{"formula": "cubic EuZr₃O₄F₆", "sg": "No. 225", "xc": "PBE+U", "largest spin moment on one atom [μB]": 6.740}